First-principles data

With SevenNet-0 (machine-learned potential), we obtain for the (10-11) surface of 3R-CaSi2 (space group R-3m) (16.1 Å film) a surface energy σ of 0.71 J m-2.

Calculations on a (110) slab of ordered Hf0.5Ti0.5Si2 (space group F222) (t_film = 4.3 Å) with PBEsol (remark: doubtful: it includes the strain energy of another functional's geometry) yield a surface energy σ of 2.14 J m-2.

With PET-MAD-S 1.6 (machine-learned potential), we obtain for a (110) slab of ordered W0.5Mo0.5Si2 (space group Cmme) (t_film = 7.9 Å) a surface energy σ of 2.52 J m-2.

With rigid-ion Morse (force field), we obtain for a (10-10) slab of Mg5ZnO6 (space group P31m) (t_film = 9.9 Å) a surface energy σ of 1.28 J m-2.

With PBEsol, we obtain for a (10-11) slab of CaCd2Sb2 (space group P-3m1) (t_film = 14.2 Å) a surface energy σ of 0.59 J m-2.

With r²SCAN+rVV10, we obtain for a (001) slab of GaTa4Se8 (space group F-43m) (t_film = 5.2 Å) (remark: doubtful: it includes the strain energy of another functional's geometry) a surface energy σ of 0.52 J m-2.

With PBEsol, we obtain for a (11-20) slab of BeSiP2 (space group R3m) (t_film = 9.0 Å) a surface energy σ of 1.07 J m-2.

With PBE, we obtain for a (001) slab of CoNiGeSi (space group P21) (t_film = 4.6 Å) a surface energy σ of 1.10 J m-2.

With PBEsol, we obtain for a (100) slab of ordered Zr0.5Ti0.5O2 (space group C2/m) (t_film = 18.2 Å) a surface energy σ of 0.88 J m-2.

Calculations on the (110) surface of HgZnO2 (space group Cmmm) (12.2 Å film) with PBE+D4 (remark: doubtful: it includes the strain energy of another functional's geometry) yield a surface energy σ of 0.42 J m-2.

With vdW-DF-cx, we obtain for a (10-10) slab of CoAu3Cu2Sn6 (space group P-3m1) (t_film = 7.2 Å) (remark: doubtful: it includes the strain energy of another functional's geometry) a surface energy σ of 1.11 J m-2.

Calculations on the (11-20) surface of CrMo3C2N2 (space group P-3m1) (5.7 Å film) with MACE-MPA-0 (machine-learned potential) yield a surface energy σ of 2.05 J m-2.

Calculations on a (0001) slab of LaAu3 (space group P63/mmc) (t_film = 9.4 Å) with vdW-DF-cx (remark: doubtful: it includes the strain energy of another functional's geometry) yield a surface energy σ of 1.47 J m-2.

With PET-OMat-S (machine-learned potential), we obtain for a (11-20) slab of HfTaN2 (space group P-6m2) (t_film = 6.1 Å) a surface energy σ of 2.04 J m-2.

Calculations on a (11-20) slab of ordered Mg0.5Zn0.5O (space group P3m1) (t_film = 4.9 Å) with PBEsol (remark: doubtful: it includes the strain energy of another functional's geometry) yield a surface energy σ of 1.42 J m-2.

Calculations on a (010) slab of TiW (space group Cmmm) (t_film = 4.5 Å) with PBE (remark: doubtful: it includes the strain energy of another functional's geometry) yield a surface energy σ of 2.68 J m-2.

Calculations on a (10-10) slab of AuCdSn2 (space group P-3m1) (t_film = 15.6 Å) with PET-MAD-S 1.6 (machine-learned potential) yield a surface energy σ of 0.64 J m-2.

With MACE-MPA-0 (machine-learned potential), we obtain for a (110) slab of rock-salt indium mononitride (t_film = 9.9 Å) a surface energy σ of 1.46 J m-2.

Calculations on a (111) slab of Cs2TaCl6 (space group Fm-3m) (t_film = 6.1 Å) with PBE yield a surface energy σ of 0.06 J m-2.

With PBEsol, we obtain for a (110) slab of L21 TiCo2Sn (t_film = 8.5 Å) a surface energy σ of 1.81 J m-2.

Calculations on a (11-20) slab of PtCuAl3 (space group P3m1) (t_film = 4.2 Å) with PET-MAD-S 1.6 (machine-learned potential) yield a surface energy σ of 1.43 J m-2.

With PBE, we obtain for a (010) slab of Ba2InBi (space group Amm2) (t_film = 8.0 Å) a surface energy σ of 0.55 J m-2.

Calculations on a (110) slab of Sc2PtLi (space group Fm-3m) (t_film = 7.0 Å) with PBE yield a surface energy σ of 1.24 J m-2.

With PBEsol, we obtain for a (10-10) slab of SiGe5C6 (space group P31m) (t_film = 4.8 Å) a surface energy σ of 1.24 J m-2.